Simulation summary

compound & symmetry & functional & result \\
\hline
CuCdF$_5$ & No. 2 & r²SCAN & mean Cu Bader volume 7.0 Å3; mean Cd Bader volume 14.0 Å3; mean F Bader volume 14.2 Å3 \\
La$_3$BiS$_6$ & No. 148 & r2SCAN+rVV10 & mean La Bader volume 22.4 Å3; mean Bi Bader volume 21.4 Å3; mean S Bader volume 34.2 Å3 \\
CaRuIrB2 & I-4m2, No. 119 & r²SCAN & mean Ca Bader volume 13.8 Å3; mean Ru Bader volume 19.0 Å3; mean Ir Bader volume 21.7 Å3; mean B Bader volume 11.3 Å3 \\
Fe$_4$Pd$_7$Pt & No. 2 & r²SCAN & mean Fe Bader volume 11.1 Å3; mean Pd Bader volume 15.6 Å3; mean Pt Bader volume 17.2 Å3 \\
Pd$_6$BP & No. 148 & r²SCAN & mean Pd Bader volume 16.2 Å3; mean B Bader volume 6.1 Å3; mean P Bader volume 11.8 Å3 \\
AgCu$_2$Se$_2$ & No. 164 & r2SCAN+rVV10 & mean Ag Bader volume 17.5 Å3; mean Cu Bader volume 13.2 Å3; mean Se Bader volume 26.9 Å3 \\
TaZnGa & No. 38 & r²SCAN & mean Ta Bader volume 17.0 Å3; mean Zn Bader volume 13.0 Å3; mean Ga Bader volume 14.4 Å3 \\
Sc$_5$GaS$_4$ & No. 87 & r²SCAN & mean Sc Bader volume 11.0 Å3; mean Ga Bader volume 28.0 Å3; mean S Bader volume 25.2 Å3 \\